{"formula": "amorphous InGaZnO₄ (a-InGaZnO₄)", "case": "H atom (neighbours Zn at 1.71 Å (which has 4 O), Ga at 1.80 Å (4 O); nearest O at 2.43 and 2.44 Å) at interstitial H (charge -1; as H on metal; nearest metals Zn at 1.7 Å, Ga at 1.8 Å, Zn at 2.7 Å, Ga at 2.9 Å and Zn at 3.0 Å)", "xc": "HSE06 on r2SCAN geometries", "remark": "such values missed their lab check, which had only other elements; a learned potential made the glass; usually not the lowest form at this charge; the sign means little, as η is near 1", "²H QCC (C_Q) [MHz]": 0.039, "EFG asymmetry parameter η": 0.89}